{"compound": "alpha-thorium disilicide(105) surface", "method": "r2SCAN", "electron work function [eV]": 3.58}
{"compound": "Mg4P6N12Te", "space_group": "P63mc", "method": "r2SCAN", "ρ [g cm⁻³]": 2.95, "signed distance to the hull of all other phases (positive above) [meV atom⁻¹]": 183, "cohesion energy [eV atom⁻¹]": 4.55}
{"compound": "Na₆Be₃(BO₃)₄", "space_group": "No. 161", "method": "r2SCAN", "net magnetization [μB/atom]": 0.00}
{"compound": "Au₃SbS₃", "space_group": "No. 161", "method": "r2SCAN+rVV10", "ρ [g cm⁻³]": 8.73, "signed distance to the hull of all other phases (positive above) [meV atom⁻¹]": 0, "cohesion energy [eV atom⁻¹]": 3.50}